Simulation summary

S substituting for Al at the (112)[1-10] symmetric tilt grain boundary in θ-CuAl2, 1.21 solute atoms per nm² / r2SCAN (remark: not checked against measurements; may include another fault beside the boundary; a lower structure may exist) / segregation energy from the same sort of site in bulk CuAl2 (negative if bound) (most stable site): -0.43 eV